Simulation summary

compound	space group	theory	density of states at the Fermi level [per eV per atom]
TaMoTe4	Pmn2_1, orthorhombic	r2SCAN+rVV10	0.38
La3Sb2S	Fddd, orthorhombic	r2SCAN+rVV10	0.34
SrCuZn6	P4/mmm, tetragonal	DFT (r2SCAN)	0.41
Rh4Pd5Si4	I4/m, tetragonal	DFT (r2SCAN)	0.54
PdPt14Cu	Amm2	DFT (r2SCAN)	1.53
MgIn2Sn5	Imm2, orthorhombic	DFT (r2SCAN)	0.50
Zr2TiZnC	P4/mmm, tetragonal	DFT (r2SCAN)	0.33
LaPd4CuIn2	R-3m, rhombohedral	DFT (r2SCAN)	0.46
ZrTa6Sn6	P6/mmm	DFT (r2SCAN)	0.39
Sc4Pd5Al	P4/mmm, tetragonal	DFT (r2SCAN)	0.55
ScCo2Sn2	Pmmn	DFT (r2SCAN)	0.54
MgZrPdAu	F-43m, cubic	DFT (r2SCAN)	0.60
NaSr2TeO6	P21/c	DFT (r2SCAN)	0.36
Ba2Cu3	R-3m, rhombohedral	DFT (r2SCAN)	0.52
SrPdCu2	Pmmn	DFT (r2SCAN)	0.33
ordered LaMg0.5Zn1.5Ag2	P-4m2, tetragonal	DFT (r2SCAN)	0.69
Zr2Ir	Pnma	DFT (r2SCAN)	0.77
NaSiP	Cmcm, orthorhombic	DFT (r2SCAN)	0.049
Ca2Pt4AgSi3	P-4m2, tetragonal	DFT (r2SCAN)	0.50
BaZn13	Fm-3c, cubic	DFT (r2SCAN)	0.15
Sr2Pt3AlGe4	P-4m2	DFT (r2SCAN)	0.36
Mn3FeRh12	P4/mmm, tetragonal	DFT (r2SCAN)	0.95
La10Ge3Bi3	P-62m, hexagonal	DFT (r2SCAN)	0.65
Y2Pt4Al3	Cmce, orthorhombic	DFT (r2SCAN)	0.48